crystal; case; method; remark; decadic logarithm of the forward rate coefficient in s⁻¹ at 200 °C; decadic logarithm of the forward rate coefficient in s⁻¹ at 300 °C; decadic logarithm of the forward rate coefficient in s⁻¹ at 400 °C; log10 kb (s⁻¹ per site, unit coverages) at 300 °C
reaction Ru(dmbd)* → Ru(CH3C(CH2)C(CH2)CH2)* + H* on Ru(10-15); dmbd: 2,3-dimethylbutadiene; harmonic transition-state theory on RPBE//rev-vdW-DF2; the barrier may be too low, as DFT didn't follow the whole path; 9.4; 10.1; 10.5; 5.3
reaction Mo(CH2CHCH2)(Cp)* → Mo(Cp)* + CH2CHCH2* on Mo(110); -; harmonic transition-state theory on r2SCAN+rVV10//rev-vdW-DF2; the same calculation in rev-vdW-DF2 missed its lab check on barriers; 6.3; 7.5; 8.4; 5.2